Q: What does SCAN give for bcc Sn (Im-3m)?
A: The density of states N(E) averaged over approximately E_F ± 0.2 eV is 0.543 states/eV per atom and the Fermi velocity averaged over the Fermi surface is 15.61 10⁵ m/s.